HSE06 on r2SCAN geometries gives an O atom (bonded to 2 In and 2 Zn; 3.78 Å from the defect) at an O vacancy holding one H (charge +1; as H on metal; the missing O was bonded to 1 In, 1 Ga and 1 Zn; nearest metals Ga at 2.0 Å, In at 2.3 Å, Zn at 2.5 Å, Ga at 2.8 Å and Ga at 3.2 Å) in amorphous form of InGaZnO4 (remark: such values missed their lab check; a learned potential made the glass) a ¹⁷O quadrupolar coupling constant C_Q of -1.90 MHz.